We ran HSE06@PBE on Cd2Zn6S6TeSe in Pm and found that its calculated band-gap energy is 1.50 eV.
We ran PET-OMat-S (machine-learned potential) on HgZnSe2 in R3m (-2% biaxial strain in the (0001) plane) and found that its elastic strain energy is 6.018 meV atom⁻¹ and its average in-plane stress (tensile positive) is -1.793 GPa.
We ran GGA-PBEsol on Zr2VRu3Si3 in Amm2 ((001) biaxial strain, ε = -1%) and found that its DOS near E_F (about ±0.2 eV) is 0.638 states/eV per atom, its spin polarization ratio near the Fermi energy is 8.86 %, its highest spin magnetic moment among all atomic sites is 0.724 μB, its elastic strain energy is 3.821 meV atom⁻¹ and its average in-plane stress (tensile positive) is -3.661 GPa.
When IrCo in R-3m is calculated with LDA (VWN), the magnetic moment per atom is 0.63 μ_B/atom.